Calculated properties

WMn2Si in P4/mmm, Al substituting for Si, 1 in 8 | SCAN+rVV10 (remark: doubtful: it includes the strain energy of another functional's geometry) | substitution energy E_sub 0.2 eV
Sr3Mg2Al4 in C2/m | PET-OMat-S (machine-learned potential) | formation enthalpy -0.1 eV per atom
chalcopyrite CdGeAs2, Al at the Ge position (AlGe), 1 of 10 replaced | r2SCAN | lattice parameter along the a axis 5.976 Å | c-axis lattice parameter 11.30 Å | doped-site bond distance d_avg, averaged over the 4 nearest neighbours 2.448 Å | relative change in mean atomic volume -0.089 %
Y6Te3Se2 in C2/m | PBEsol | mean density of states in a window of roughly ±0.4 eV centred on EF 0.611 states/eV per atom